Calculated properties

BaGe2 (I41/amd) (on the lattice of BaSi2) was studied in PBEsol, where its density of electronic states g(E) within roughly 0.2 eV on either side of the Fermi level equals 0.317 states/eV per atom, its orientation-averaged ρλ product equals 30.10 10⁻¹⁶ Ω m² and its basal-plane resistivity scaling figure of merit (ρ0λ) equals 26.75 10⁻¹⁶ Ω m².
Within r²SCAN-L, NiRh2YB (P4/mmm, #123) ([100] axis strained uniaxially by -2%) is found to have a density of electronic states g(E) within roughly 0.2 eV on either side of the Fermi level of 0.075 states/eV per atom, a ΔE vs. the undeformed cell of 5.055 meV/atom and a longitudinal stress in uniaxial tension (+) or compression (−) of -5.804 GPa.
InLa2Si (P4/mmm, #123) (in the La2InGa lattice) was studied in PBEsol+D3(BJ), where its density of electronic states g(E) within roughly 0.2 eV on either side of the Fermi level equals 1.011 states/eV per atom.
CuTiB (P-3m1, #164) (in the TiAuB lattice) was studied in PBEsol, where its density of electronic states g(E) within roughly 0.2 eV on either side of the Fermi level equals 0.578 states/eV per atom, its direction-averaged Drude plasma frequency equals 2.269 eV, its Drude plasma frequency for light polarized in the basal plane equals 2.347 eV, its Drude plasma energy ħω_p along the c axis equals 2.103 eV, its orientation-averaged ρλ product equals 21.11 10⁻¹⁶ Ω m² and its basal-plane resistivity scaling figure of merit (ρ0λ) equals 19.32 10⁻¹⁶ Ω m².
Within TM, full-Heusler InNi2Ti is found to have a density of electronic states g(E) within roughly 0.2 eV on either side of the Fermi level of 0.855 states/eV per atom and a mean carrier speed at the Fermi energy of 2.952 10⁵ m/s.
Cu2Ge (Fm-3m, #225) was studied in PBEsol, where its density of electronic states g(E) within roughly 0.2 eV on either side of the Fermi level equals 0.376 states/eV per atom and its mean carrier speed at the Fermi energy equals 10.50 10⁵ m/s.
Within vdW-DF3-opt1, TaWPd2 (P4mm) is found to have a density of electronic states g(E) within roughly 0.2 eV on either side of the Fermi level of 1.113 states/eV per atom and a mean carrier speed at the Fermi energy of 2.695 10⁵ m/s.
Within HSE12s, Ga4Cu2Sc (R-3m, #166) (in the ScIr2Ga4 lattice) is found to have a density of electronic states g(E) within roughly 0.2 eV on either side of the Fermi level of 0.273 states/eV per atom.
SnBi2Te (I-42d, #122) was studied in TPSS, where its density of electronic states g(E) within roughly 0.2 eV on either side of the Fermi level equals 0.594 states/eV per atom.
Within r²SCAN+rVV10, AuRh (P-6m2) (on the lattice of IrRh) is found to have a density of electronic states g(E) within roughly 0.2 eV on either side of the Fermi level of 1.128 states/eV per atom, a spin polarisation in the vicinity of the Fermi level of -46.47 % and a maximum local spin moment of 0.720 μ_B.
ZnAgAu2Y2Mg2 (P-4m2, #115) was studied in r2SCAN, where its density of electronic states g(E) within roughly 0.2 eV on either side of the Fermi level equals 0.555 states/eV per atom.
GaOsOCl4 (C2/m, #12) was studied in rVV10, where its density of electronic states g(E) within roughly 0.2 eV on either side of the Fermi level equals 0.402 states/eV per atom, its Hill shear modulus equals 22.54 GPa, its VRH-averaged elastic modulus E equals 56.90 GPa and its VRH Poisson's ratio equals 0.262.
PtIrRuV (Pmmm, #47) was studied in HSE06, where its density of electronic states g(E) within roughly 0.2 eV on either side of the Fermi level equals 0.308 states/eV per atom and its mean carrier speed at the Fermi energy equals 7.625 10⁵ m/s.
SbAlB2P4 (Pm) (on the lattice of GaAlB2P4) was studied in HSE06, where its density of electronic states g(E) within roughly 0.2 eV on either side of the Fermi level equals 0.229 states/eV per atom.
Within PBEsol, Cu4PtIr3 (P4/mmm, #123) is found to have a density of electronic states g(E) within roughly 0.2 eV on either side of the Fermi level of 1.365 states/eV per atom, a Hill shear modulus of 78.36 GPa, a VRH-averaged elastic modulus E of 213.1 GPa, a stiffness matrix element C11 of 392.9 GPa, a stiffness matrix element C12 of 193.8 GPa and a stiffness matrix element C13 of 220.7 GPa.
NiLaCa2Sr (P4/mmm, #123) ((100) in-plane biaxial strain of -2.25%) was studied in HSE06, where its density of electronic states g(E) within roughly 0.2 eV on either side of the Fermi level equals 0.541 states/eV per atom, its ΔE vs. the undeformed cell equals 8.284 meV/atom and its average in-plane normal stress (+ tensile, − compressive) equals -1.648 GPa.
Nb2MgB6 (P6/mmm, #191) was studied in r2SCAN, where its density of electronic states g(E) within roughly 0.2 eV on either side of the Fermi level equals 0.152 states/eV per atom, its Hill shear modulus equals 237.2 GPa, its VRH-averaged elastic modulus E equals 541.5 GPa, its stiffness matrix element C11 equals 616.2 GPa, its stiffness matrix element C12 equals 76.50 GPa and its stiffness matrix element C13 equals 108.8 GPa.
SnAuAg (R-3m, #166) was studied in PBEsol, where its density of electronic states g(E) within roughly 0.2 eV on either side of the Fermi level equals 0.298 states/eV per atom, its direction-averaged Drude plasma frequency equals 5.658 eV, its Drude plasma frequency for light polarized in the basal plane equals 6.100 eV, its Drude plasma energy ħω_p along the c axis equals 4.649 eV, its orientation-averaged ρλ product equals 14.93 10⁻¹⁶ Ω m² and its basal-plane resistivity scaling figure of merit (ρ0λ) equals 12.88 10⁻¹⁶ Ω m².
Cu3SbS4 (P-43m, #215) ([111] axis strained uniaxially by +1.2%) was studied in v2-sregTM, where its density of electronic states g(E) within roughly 0.2 eV on either side of the Fermi level equals 0.256 states/eV per atom.
WGe (P4/nmm, #129) was studied in vdW-DF3-opt2, where its density of electronic states g(E) within roughly 0.2 eV on either side of the Fermi level equals 0.202 states/eV per atom and its mean carrier speed at the Fermi energy equals 4.411 10⁵ m/s.
Within optPBE-vdW, Ta2HfS5Se (P3m1, #156) is found to have a density of electronic states g(E) within roughly 0.2 eV on either side of the Fermi level of 0.484 states/eV per atom.
Within optB88-vdW, Pt2PdBaO6 (Cmmm, #65) is found to have a density of electronic states g(E) within roughly 0.2 eV on either side of the Fermi level of 0.304 states/eV per atom.
Within r2SCAN, HgSnSe (Cmme) (at 1.5 GPa) is found to have a density of electronic states g(E) within roughly 0.2 eV on either side of the Fermi level of 0.121 states/eV per atom.
Within AM05, W5Ta3 (Pmm2, #25) is found to have a density of electronic states g(E) within roughly 0.2 eV on either side of the Fermi level of 0.776 states/eV per atom.